DFT results

Formula, System, Theory, Remark, Result
rhombohedral MoS₂, "Y_{Mo}, at the chemical-potential limit giving the lowest formation energy, Δμ(Y) = -5.95 eV, Δμ(Mo) = -2.81 eV (elemental references)", r2SCAN+rVV10 with HSE06 band edges + a hydrogenic model with r2SCAN's band mass, not checked against measurements, formation energy with Fermi level at valence band top (charge 0) 4.13 eV
the gas-phase dissociative electron attachment e⁻ + AlH(OtBu) → AlH⁻ + OtBu, -, B2GP-PLYP-D3(BJ)//ωB97X-D3(BJ), not checked against measurements, thermochemical threshold energy at 0 K 3.49 eV
solid Ru(C12H12) (C12H12 has SMILES c1c[cH-]c(CCc2ccc[cH-]2)c1), "molecular crystal, space group Pbca, 8 formula units per primitive cell, hypothetical packing copied from the Fe analogue", rev-vdW-DF2, -, density 1.865 g/cm³; shortest lattice constant 7.594 Å; middle lattice constant 12.322 Å; longest lattice constant 19.588 Å
gaseous Zn(SH)⁺, cation of: (sulfanyl)zinc, ωB97M-V//ωB97X-D3(BJ), -, ground-state spin multiplicity 1